Calculated properties

## diamond cubic Si (Fd-3m), Pt on Si's site next to interstitial Li, in its lowest form at each charge
HSE results
remark: the spin is unsure; a charge isn't stable at this strain
transition level above the valence band top at -2% biaxial strain in the (001) plane in the most favourable orientation (0/-1): 0.913 eV
transition level above the valence band top at +2% biaxial strain in the (001) plane in the most favourable orientation (0/-1): 0.879 eV

## diamond (C), defect pair of an O substitutional and a single vacancy, lowest-energy configuration for each charge state
HSE results
remark: it may have changed its form
transition level above the valence band top at -2% biaxial strain in the (001) plane in the most favourable orientation (+1/0): 1.695 eV